DFT results

| Formula | Case | Theory | Remark | Result |
|---|---|---|---|---|
| cadmium telluride | H-Na pair ($\mathrm{H_{i}}$–$\mathrm{Na_{Cd}}$), charge 0, C3v symmetry, local vibrational mode: the 2nd highest of 4, a bend or wag of H across its bond to Te, 2-fold degenerate | HSE06 at r²SCAN's lattice | - | harmonic mode frequency ω (64-site supercell, Brillouin zone sampled at one point) 398 cm^-1 |
| a-HfO$_2$ (6.7 OH/nm²) | band of the antisymmetric Hf-O stretch of OH bonded to two Hf (mixed with the bend of OH bonded to two Hf; symmetric Hf-O stretch of OH bonded to two Hf; 2 modes per cell) at the reacting site after the step O-H* + O-HfCl3* → (O)2HfCl2* + HCl (earlier: HfCl4 binds at O-H and loses Cl as HCl), 1.2 nm² cell | rev-vdW-DF2 | such values missed their lab check in r2SCAN+rVV10; one small patch, and a learned potential made the glass; the product may have lower forms; less sure, as it couples to atoms that were held | intensity-weighted ⟨ν̃_harm⟩ 507 cm^-1 |
| AlN(10-10) fully covered with Al–NH$_2$ and N–H groups (one adsorbate per top-layer Al or N) | band of the N-C stretch of CH3 bonded to N (mixed with the C-C stretch of CH3 bonded to C; the 3rd highest in wavenumber of 3 such; 2 modes per cell) at the reacting site after the step N-H* + Hf(NEtMe)4 → N-Hf(NEtMe)3* + HNEtMe, 0.9 nm² cell | r²SCAN+rVV10 | noisy force constants; the product may have lower forms | intensity-weighted ⟨ν̃_harm⟩ 995 cm^-1 |
| a-InGaZnO$_4$ (6.9 OH/nm²) | band of the O-H stretch of weakly hydrogen-bonded OH bonded to Ga and In (one mode per cell) at the reacting site after the step O-Si(SiCl3)Cl2* + H2O → O-Si(SiCl3)Cl(OH)* + HCl (earlier: Si2Cl6 binds at O-H and loses Cl as HCl; SiCl3 = trichlorosilyl), 1.2 nm² cell | rev-vdW-DF2 | such values missed their lab check in r2SCAN+rVV10; one small patch, and a learned potential made the glass; the product may have lower forms | harm. freq. 3573 cm^-1 |